Simulation summary

We ran HSE06 ΔSCF on r2SCAN+rVV10 geometries on a Si atom (bonded to O and 3 C) of intact adsorbed SiMe3(OMe) on clean (100) surface of silicon with p(2×2) ordering of buckled dimers (θ = 0.85 nm⁻²) (remark: its lab check passed, but had no case like this; at best metastable, as a reacted form is lower) and found that its Si 2p3/2 XPS binding energy referred to the vacuum level of the surface before adsorption and calibrated to a single measured peak is 107.09 eV and its Si 2p3/2 relative binding energy (substrate line set to zero) is 2.80 eV.